Calculated properties

r²SCAN+rVV10 run on fluorinated monoclinic ZrO₂(001) surface bearing 7.5 bridging F/nm², after 3.7 O/nm² were each substituted by 2 F, A = 1.07 nm² per surface cell (remark: from a provisional projection) finished: average ICOHP of intact back bonds to F and O before modification, for surface Zr that bonds to 1 added F = -3.58 eV, ICOHP_avg of unbroken back bonds to F and O (modified surface, surface Zr bonded to 1 added F) = -4.19 eV